Calculated properties

We ran PBEsol+D3 on C4H15B11Br6Sn in P-1, triclinic and found that its electron effective mass m* is 1.04 m_e.

When HgMn3Se3Te in P3m1, trigonal is calculated with r²SCAN (remark: not the ground state), the density is 5.394 g/cm3, the average nearest-neighbor distance is 2.612 angstrom, the a is 4.322 angstrom, the lattice parameter c is 13.89 angstrom and the ⟨d⟩ from the Mn site to its 4 NNs is 2.602 angstrom.

When MoFeGaC in P-3m1 is calculated with r2SCAN+SOC, the magnetic moment is 0.35 μB per atom.

We ran SevenNet-l3i5 (machine-learned potential) on TaNbZn6 in P4/mmm, tetragonal and found that its lowest optical-branch frequency at the BZ center (negative for an imaginary mode) is 78.84 cm-1.

We ran WC on Cd5Sn3 in P4/mmm, tetragonal and found that its theoretical bandgap is 0.00 eV.

We ran r2SCAN+D3(BJ) on ZrSnPtS6 in P3m1, trigonal (+1% isotropic strain within the (0001) plane) and found that its theoretical smallest direct gap is 1.446 eV.

When TiW2CrCo8 in P3m1, trigonal is calculated with MACE-MPA-0 (machine-learned potential), the formation energy from the elements is -0.04 eV/atom.

We ran DD-RSH-CAM on CsYbO2 in R-3m, rhombohedral (remark: 4f levels left out) and found that its theoretical bandgap is 5.03 eV.